First-principles data

Cl-covered Si(001)-2×1, band of the antisymmetric Ge-H stretch of GeH3 bonded to Ge (2 modes per cell) at the reacting site after the step GeH4(g) + Cl* → GeH3* + HCl(g) (at a surface Ge atom next to Si), 2.4 nm² cell | r²SCAN+rVV10 (remark: not checked against measurements; this method's intensities are noisy on Si and Ge, and weak ones by twofold or more; the product may have lower forms) | IR band intensity per simulation cell (electric field along the surface normal): 1.0 km/mol
a-SiO2 (4.1 OH/nm²), band of the rock of CH3 bonded to N (mixed with the antisymmetric deformation of CH3 bonded to N; the highest in wavenumber of 3 such; 2 modes per cell) at the reacting site before the step O-H* + O-Hf(C5H5)(NMe2)2* → (O)2Hf(C5H5)(NMe2)* + HNMe2 (earlier: HfCp(NMe2)3 binds at O-H and loses NMe2 as HNMe2), in-plane cell area of 1.5 nm² | r²SCAN+rVV10 (remark: not checked against measurements; one small patch, and a learned potential made the glass) | IR band intensity per simulation cell (electric field along the surface normal): 3.9 km/mol